Compound	Space group	System	Method	Remark	Directional harmonic mean hole mass ⟨1/m_h*⟩⁻¹ [m₀]
tetragonal Ge2SnTiO6	No. 123	-	DFT-PBE	doubtful	1.455
rhombohedral ordered Hf0.5Zr0.5O2	No. 166	P = 1.5 GPa	DFT-r2SCAN	-	0.709
Li2GeO3	Cmc21	+1% biaxial strain in the (010) plane, other dimensions held	DFT-PBE	doubtful	3.209
trigonal Ba2SrSi6N2O12	No. 143	-	DFT-PBEsol	-	1.979